DFT results

GGA-PBEsol gives Ti transport along the coincidence interface of Cu(111) with β-Si3N4(0001) (9:1 lattice match, 0° rotation, strains of -0.3% and -0.3% in Si3N4) (remark: the same calculation in r2SCAN missed its lab check; an idealized interface) a Ti_Cu–V_Cu pair migration barrier along [-101] of 1.51 eV and a Ti_Cu–V_Cu pair migration barrier along [1-21] of 1.51 eV.